With transition-state theory on rev-vdW-DF2//r2SCAN+rVV10 (no better than guessing on published processes), we obtain for the initial uptake of tetrakis(ethylmethylamido)hafnium after the inhibitor butanethiol (100 Pa; a layer with a one-molecule gap in each cell wherever it stays) on pristine Cu(111) compared to a-SiO2 with a surface OH density of 4.1 per nm² (10 Pa precursor partial pressure) (remark: this method missed its lab check on sticking probabilities; first steps on ideal surfaces, not a film's selectivity; one patch of a glass that a learned potential made; the limits are for a further step that takes 1 s or no time; the slab has a lower form; this approach missed its lab check on selectivity; uptake on Cu(111) may be too high; uptake on SiO2 may be too high) a log10 uptake-rate ratio, Cu(111) over SiO2, at 150 °C (lower bound) of -29.4, a log10 uptake-rate ratio, Cu(111) over SiO2, at 250 °C (lower bound) of -25.4, an upper bound for the uptake rate on Cu(111) relative to that on SiO2, as log10, at 150 °C of -27.1 and an upper bound for the uptake rate on Cu(111) relative to that on SiO2, as log10, at 250 °C of -23.5.